AcLi₃As₂ (P-3m1); HSE; atomic volume: 20.3 Å³ per atom
cubic Hf3N4 (I-43d), +2.4% uniaxial strain along [111], other dimensions held; HISS; average electron effective mass: 0.39 m_e